Calculated properties

compound; case; functional; remark; result
gaseous Y(NH2)2; name: diamidoyttrium; ωB97X-D3(BJ); -; "E_ZPE 1.301 eV; lowest harmonic wavenumber ν̃_min 112 cm-1; highest harmonic frequency 3613 cm-1"
Ge(111):H with one H on every atop site; band of the Ge-H stretch of GeH bonded to three Ge (9 modes per cell), simulation cell of 1.2 nm²; r2SCAN+rVV10; -; "harmonic vibrational frequency of the band's lowest mode 2041 cm-1; ν̃_harm of the band's highest-wavenumber component 2057 cm-1"
F interstitial in amorphous InGaZnO4; fluoride site in the -1 state, F–cation distances 1.99 Å (Ga) and 2.32 Å (Zn), E_F at the CB edge, ref. ½F2; DD-PBE0; "a learned potential made the glass; not checked against measurements; one site in one model"; formation energy at charge -1 -3.67 eV
aqueous half-reaction [Cu(C3H2O4)2(H2O)]²⁻ + e⁻ ⇌ [Cu(C3H2O4)2(H2O)]³⁻; ligand, in any protonation state: malonate; LC-ωPBE-D3(BJ)/SMD//B3LYP-D4 with no outer waters and a literature proton hydration energy; "the same calculation in ωB97M-V/SMD missed its lab check; the method's mean absolute error on like measurements is 0.44 V"; standard electrode potential vs SHE -0.50 V
hydroxyl-terminated m-HfO2(-111) with 2.3 terminal and 2.3 bridging OH groups per nm²; etch step *Hf + *OH + HF(g) → *Hf-F + H2O(g) (HF turning OH into H2O), cell area 1.31 nm²; ωB97M-V//r2SCAN+rVV10; not checked against measurements; "initial-state adsorption energy E_ads (negative values indicate binding) -0.58 eV; net reaction energy including product desorption, relative to the separated reactants -0.41 eV; energy of reaction at the most favorable site found, from isolated reactants to desorbed products -0.53 eV; ΔE_rxn (separated reactants → adsorbed products, before desorption) -1.57 eV"
ZrO2:Gd (Pca2₁, 6.25% cation-site substitution, 1.56% of O sites vacant for charge balance); (001) layer under equibiaxial strain of +3%, one Zr30Gd2O63 special quasi-random cell, domain-wall-free switching through Pbcm with oxygen displaced across the cation layers; r2SCAN+rVV10; 4f levels left out; "transition-state volume per cation 34.49 Å3; calculated VBM–CBM gap (at the transition state) 3.05 eV"
gaseous Co(acac)3⁺; doublet, cation of: tris(acetylacetonato)cobalt; ωB97X-D3(BJ); -; "Co partial atomic charge (Hirshfeld) 0.32 e; least positive Hirshfeld charge on one acetylacetonato ligand 0.03 e; most positive Hirshfeld charge on one acetylacetonato ligand 0.61 e; Hirshfeld spin density on Co 0.02; lowest Hirshfeld spin population on one acetylacetonato ligand 0.00; highest Hirshfeld spin population on one acetylacetonato ligand 0.96"
C40 VSi2; relaxed using the r2SCAN functional; PBEsol + Boltzmann transport with a constant mean free path; not checked against measurements; "Δρ_⊥/ρ_0 (orbital, averaged over three axes, Bλ = 100 T·nm) 0.84 %; Δρ_⊥/ρ_0 (orbital, averaged over three axes, Bλ = 1000 T·nm) 34 %; longitudinal orbital MR (three-axis average, field × mean free path = 100 T nm) 0.47 %; longitudinal orbital MR (three-axis average, field × mean free path = 1000 T nm) 19 %"
CH2C(CH2)O* → CH2C(CH)O* + H* on Ru(10-15); -; harmonic transition-state theory on optB88-vdW//rev-vdW-DF2; the same calculation in rev-vdW-DF2 missed its lab check on barriers; "200 °C forward rate constant, log10(k/s⁻¹) 6.5; 300 °C forward rate constant, log10(k/s⁻¹) 7.6; 400 °C forward rate constant, log10(k/s⁻¹) 8.4; 300 °C reverse rate constant per site at unit coverages, log10(k/s⁻¹) 5.9"
the reactant complex of the gas-phase protolysis WH2Cp2 + CH3OH → WH2(CH3O)Cp + CpH; singlet; ωB97X-D3(BJ); -; "S − ΣS(free reactants) at 298 K, 1 bar -131.3 J/(mol K); q_Hirshfeld (first reactant fragment) 0.08 e"
alpha-GaN; Bi_Ga center; DD-RSH-CAM; -; full width at half maximum of the emission band at room temperature for hole capture at charge +1 0.54 eV
alpha-quartz SiO2; N_O center, charge +1, C1 symmetry, atom: the defect's N, with 2 Si as neighbours; DFT (r2SCAN); -; Si-N-Si angle 154 °
amorphous In-Ga-Zn oxide (In:Ga:Zn = 10:1:1); "O atom (bonded to 3 In; 3.07 Å from the defect) at an O vacancy (charge 0; the missing O was bonded to 2 In and 1 Ga; nearest metals Ga at 1.8 Å, In at 2.1 Å, In at 2.6 Å, In at 3.1 Å and In at 3.2 Å)"; DFT (r2SCAN); "such values missed their lab check; a learned potential made the glass; it may ionize in a larger cell"; "¹⁷O quadrupolar coupling constant C_Q 6.60 MHz; EFG asymmetry parameter η 0.39"
wurtzite ZnO with Mg on 50% of the cation sites, with the dopants confined to every second basal plane; stress-free, Zn24Mg24O48 cell; DFT (r2SCAN); the same calculation in r2SCAN+rVV10 missed its lab check; "high-frequency dielectric constant perpendicular to the c axis 3.44; ε∞ (E ∥ c) 3.42"
gaseous BH2(AsH3)⁻; rearranged, anion of: (arsine)dihydridoboron; ωB97M-V//ωB97X-D3(BJ); -; multiplicity of the most stable spin state 1
β-Si3N4(0001) surface with 6.0 NH2/nm² and 6.0 NH/nm²; "reaction Ru(chd)(CO)3 → Ru(chd)(CO)2* + CO (neutral ligand's displacement; chd = 1,3-cyclohexadiene), surface supercell of 1.50 nm²"; r2SCAN+rVV10; -; "difference in zero-point energy between the transition state and the adsorbed state -0.04 eV; ΔE_ZPE of the TS with respect to the separated reactants -0.04 eV; change in zero-point energy on adsorption, before reaction 0.00 eV; ZPE contribution to the overall reaction energy, with reactants and products both at infinite separation -0.04 eV"